Simulation summary

## amorphous InGaZnO4, O atom (neighbours Ga at 1.85 Å (which has 4 O), In at 2.19 Å (6 O), In at 2.23 Å (6 O), In at 2.63 Å (6 O); 3.93 Å from the defect) at an O vacancy (charge +2; the missing O was bonded to 2 Ga and 1 Zn; nearest metals Ga at 2.3 Å, Zn at 2.4 Å, Ga at 2.4 Å, Ga at 3.1 Å and In at 3.5 Å), 1 eV broadening, energy scale calibrated to ZnO's measured peak
r²SCAN with half a core hole results
remark: such values missed their lab check; a learned potential made the glass
oxygen K-edge XAS onset (0.25 Mb cross-section threshold): 531.89 eV
center of mass of the O K-edge XAS spectrum between 528 and 548 eV: 538.53 eV
1st peak energy in O K-XANES (of 5 peaks): 533.7 eV
absorption peak position E_peak at the O K edge (peak 2 of 5): 536.1 eV
O K-edge photoabsorption peak location (no. 3 of 5): 539.0 eV
location of the 4th of 5 maxima in the O K-edge absorption cross-section: 541.0 eV

## a-SiO2 with an OH site density of 4.1 sites/nm², reaction [CH3O3S]* + HfCl4 → Cl* + [CH3O3S]HfCl3 at a full inhibitor layer of methanesulfonic acid (bound by MeSO3H + OH* → CH3SO3* + H2O; 3.4 per nm²), less one molecule per cell,, 1.45 nm² cell, gas at 10 Pa
transition-state theory on rev-vdW-DF2//r²SCAN+rVV10 results
remark: not checked against measurements; an unconfirmed saddle; one patch of a glass that a learned potential made; the separated products may be too high; the slab has a lower form; with estimated vibrations
log10 of the net rate per site in s⁻¹ at 150 °C, ignoring competing reactions: -3.1
log10 of the net rate per site in s⁻¹ at 250 °C, ignoring competing reactions: -2.8
log10 of the net rate per site in s⁻¹ at 350 °C, ignoring competing reactions: -2.5

## gas-phase ion-pair formation e⁻ + CuCl(PMe3) → Cu(PMe3)⁺ + Cl⁻ + e⁻
ωB97M-V//ωB97X-D3(BJ) results
remark: not checked against measurements
thermochemical threshold at 0 K: 6.63 eV

## diamond (C), substitutional Cu atom (Cu_C), charge +1, spin 1, about C3v symmetry, nucleus: C with 4 C at 1.54 to 1.56 Å, 2.95 Å from the atom with the most spin, mean of 3 alike
HSE results
carbon-13 contact hyperfine coupling: 3.59 MHz
dipolar part of the ¹³C hyperfine interaction, (A∥ − A_iso)/2: -0.50 MHz
spin density integrated over the atom's Voronoi cell: 0.012 electrons
s-projected spin magnetization within the atom's PAW sphere: 0.001 electrons
N_p↑ − N_p↓ in the atom's PAW sphere: 0.008 electrons

## H3PO4-mediated Zr–O bond scission in the ZrO2 model cluster ZrF3-OZr(OH)3 in water, 3 further explicit waters, etchant at 1 mol/L, a path on which the metal first binds the new group
ωB97M-V/C-PCM//B3LYP-D4 results
remark: this method missed its lab check; includes the metal's uptake of water; the metal may hold too few waters; forms with a further bridge, which can be much lower, were left out
ΔG_RC relative to isolated reactants (T = 25 °C): -118.5 kJ mol⁻¹
ΔG of TS1 for Zr-O bond formation at 25 °C with respect to the separate reactants: -105.5 kJ mol⁻¹
relative free energy ΔG of IM1 at 25 °C (bond still intact, new ligand other than water at the metal centre, separated reactants taken as zero): -177.0 kJ mol⁻¹
ΔG(separated reactants → TS2) at 25 °C with 2 H transfers in TS2: -102.0 kJ mol⁻¹
relative Gibbs energy ΔG of INT2 (bond uncleaved, incoming non-water group bound to the metal, 25 °C, separated reactants as zero): -156.5 kJ mol⁻¹
Gibbs free energy of TS3 (Zr-O bond formation) relative to the separated reactants at 25 °C: -117.2 kJ mol⁻¹

## reaction Mo(N(CH3)2)* + O* → Mo(CH3NCH2)* + OH* on Mo(110)
rev-vdW-DF2 results
remark: this method puts whole depositions too far uphill
Δ_rE for separately adsorbed species: 0.35 eV

## polar Pca2₁ HfO2 with cation-site fractions of 3.12% Ba and 6.25% Nb, stress-free, one quasi-random Hf29Nb2BaO64 cell, single domain, axis 1 the long one and 3 along the polarization as counted from fluorite
r²SCAN results
remark: not checked against measurements
d33: -1.7 pm/V
d31: -5.8 pm/V
d32: -1.6 pm/V
d15: -3.3 pm/V
d24: 8.7 pm/V
piezoelectric strain coefficient d33,f of a laterally clamped film, along c: -3.78 pm/V

## Na interstitial in a-TiSi2O6, charge +1, mean over cells
DD-PBE0 on r²SCAN geometries results
remark: not checked against measurements; a learned potential made the glass
overall barrier to travel 10 Å from the most stable position: 0.66 eV

## SiH2I2 adsorbed on a bare RuAl(110) slab, coverage 1.00 per nm², reacted: split into SiH (on Ru), H (on Ru), I (on Ru) and I (on Al and Ru), 1 Si-H and 2 I-Si bonds opened
vdW-DF2 results
remark: the same calculation in r2SCAN+rVV10 missed its lab check; other products may be lower
E_ads for reactive adsorption from the gas phase (negative if exothermic): -3.40 eV

## SiMe4 adsorbed on Si0.5Ge0.5(100)-(2×1), with one H on each dimer atom, coverage 0.82 per nm², intact
r²SCAN+rVV10 results
remark: one random arrangement of the alloy
net Bader charge of the adsorbate: -0.02 e
ΔE_vac on adsorption: -0.05 eV

## amorphous oxide with a metal composition of In:Ga:Zn = 2:3:1, O atom (bonded to 1 In and 2 Ga; 2.85 Å from the defect) at interstitial H (charge -1; as H on metal; nearest metals Ga at 1.8 Å, In at 2.0 Å, Ga at 2.8 Å, Ga at 3.0 Å and Ga at 3.2 Å)
LAK on r²SCAN geometries results
remark: such values missed their lab check; a learned potential made the glass; usually not the lowest form at this charge
¹⁷O quadrupole coupling C_Q (eQV_zz/h): 6.00 MHz

## gaseous SiH2I, name: iodosilyl radical
ωB97M-V without VV10//ωB97X-D3(BJ) results
dipole moment: 0.93 D